Simulation summary

We ran G0W0@r2SCAN on Zr3Au2Al [Fd-3m] and found that its inelastic lifetime τ of 2 eV electrons in the G0W0 approximation is 3.0 fs, its G0W0 electron inelastic mean free path at 2 eV is 0.8 nm, its G0W0 electron inelastic mean free path at 5 eV is 0.25 nm, its inelastic lifetime τ of 2 eV holes in the G0W0 approximation is 2.9 fs and its hole λ_inel (2 eV, G₀W₀) is 0.8 nm. We ran G0W0@r2SCAN on Nb3Ni [Pm-3n] and found that its inelastic lifetime τ of 2 eV electrons in the G0W0 approximation is 5.2 fs, its G0W0 electron inelastic mean free path at 2 eV is 2.6 nm, its G0W0 electron inelastic mean free path at 5 eV is 0.5 nm, its inelastic lifetime τ of 2 eV holes in the G0W0 approximation is 4.7 fs and its hole λ_inel (2 eV, G₀W₀) is 0.74 nm. When Zr2NiGe2 [C2/m] is calculated with G0W0@r2SCAN, the inelastic lifetime τ of 2 eV electrons in the G0W0 approximation is 7.2 fs, the G0W0 electron inelastic mean free path at 2 eV is 2.3 nm, the G0W0 electron inelastic mean free path at 5 eV is 0.5 nm, the inelastic lifetime τ of 2 eV holes in the G0W0 approximation is 5.6 fs and the hole λ_inel (2 eV, G₀W₀) is 0.7 nm. When TaCo3Ga2 [P-3m1] (start: r²SCAN) is calculated with G0W0@r2SCAN, the inelastic lifetime τ of 2 eV electrons in the G0W0 approximation is 10.5 fs, the G0W0 electron inelastic mean free path at 2 eV is 2.8 nm, the inelastic lifetime τ of 2 eV holes in the G0W0 approximation is 6.2 fs, the hole λ_inel (2 eV, G₀W₀) is 1.0 nm, the G0W0 electron inelastic mean free path at 5 eV is 1.4 nm and the ratio of majority-spin to minority-spin electron inelastic mean free paths at 2 eV (G0W0) is 1.4.